{"compound": "SiHCl3 adsorption on Si(100)-2×1 with a single F on each atom of every dimer", "system": "molecularly adsorbed at 0.85 per nm²", "method": "r²SCAN+rVV10", "remark": "at best metastable, as a reacted form is lower in r2SCAN+rVV10", "nearest nonbonded approach of adsorbate Si to surface F [Å]": 3.10, "largest Δd(Si-Cl) on adsorption [Å]": 0.009, "largest Δd(Si-H) on adsorption [Å]": -0.002}
{"compound": "SiH4 adsorbed on fluorinated rutile GeO2(110), with 5.6 terminal F and 5.6 bridging F per nm²", "system": "coverage 0.93 per nm², intact", "method": "r²SCAN+rVV10", "nearest nonbonded approach of adsorbate Si to surface F [Å]": 3.09, "largest Δd(Si-H) on adsorption [Å]": 0.003}